monoclinic Y2Co2RhPb in No. 12 was studied in PBEsol, where its cell volume per atom equals 18 A^3/atom. tetragonal Li2AgPS4 in No. 121 was studied in AFQMC, where its E_coh equals 3.545 eV/atom. Within LDA, orthorhombic CaLaRu4P4 in No. 65 is found to have an E_form of -1.0 eV/atom. tetragonal LiCuIn2Te4 in No. 121 was studied in PBEsol, where its Debye temperature derived from elastic moduli equals 177.9 K. Within PET-OMat-S (machine-learned potential), cubic LuNi4Ga in No. 216 is found to have a cell volume per atom of 13 A^3/atom. Within GFN1-xTB (tight binding), WC-type ZrS in P-6m2 (-2% biaxial strain in the (10-10) plane) is found to have a lowest optical phonon frequency at Γ (imaginary shown as negative) of 187.7 cm^-1. Mg2ZnIn2Se6 in P1 was studied in HSE06 (remark: doubtful: it includes the strain energy of another functional's geometry), where its mixing enthalpy with respect to R3 Zn3In2Se6 and R3 Mg3In2Se6 equals 1.642 meV/atom. trigonal TiSnPtSe6 in No. 149 was studied in optB88-vdW, where its lowest optical phonon frequency at Γ (imaginary shown as negative) equals -89.07 cm^-1.